Computed values

cubic Zn4TeSe3 [P-43m], (100) face, top layer half a layer of Zn, then TeSe, from the bulk band edges by HSE06 => valence band maximum below the vacuum level 5.67 eV
orthorhombic Sr2ScAlSe5 [Cmc2_1], (010) face, top layer half a layer of Se, then Se, from the bulk band edges by r²SCAN+rVV10 => valence band maximum below the vacuum level 6.31 eV
rhombohedral In6TeO12 [R-3], (0001) face, top layer 3 O, then 3 O and 3 In, from the bulk band edges by r2SCAN => valence band maximum below the vacuum level 7.39 eV
Wadsley–Roth Nb9O21(PO4) [I-4], (100) face, top layer half a layer of O, then NbO2, from the bulk band edges by HSE06 => valence band maximum below the vacuum level 8.43 eV